DFT results

SG4 gives HfTiS4 (No. 74) (remark: doubtful: the cell and its end members may not have kept one structure) an energy of mixing from TiS2 and HfS2 in the Fd-3m structure of 12.80 meV/atom.